When a Cu3Ag4(100) slab (C2/m) (slab thickness = 9.4 Å) is calculated with TM, the work function is 4.43 eV. When a (110) film of MgNbCo2 (about 9 Å thick, with Rh for the outermost Co) is calculated with DFT (r2SCAN), the work function is 4.28 eV. When a Nb2Zr2C3(001) slab (C2/m) (slab thickness = 5.3 Å) is calculated with DFT-PBEsol, the work function is 3.69 eV. We ran HLE17 on the (0001) surface of TiMo4 (R-3m) (9.1 Å film) and found that its work function is 4.26 eV. When a (100) thin film of InAg5Au4 (~7 Å thick, indexed on the ordered crystal's axes) is calculated with DFT (LDA), the work function is 4.76 eV. We ran DFT-PBEsol on a Mo3V3Sb2(10-10) slab (R32) (slab thickness = 4.1 Å) and found that its work function is 4.10 eV. When the (101) surface of Sc5Au4In (P4/mmm) (13.2 Å film) is calculated with HISS, the work function is 3.67 eV. When a PdSmKO3(100) slab (C2/m) (slab thickness = 6.3 Å) is calculated with DFT-PBEsol, the work function is 2.86 eV.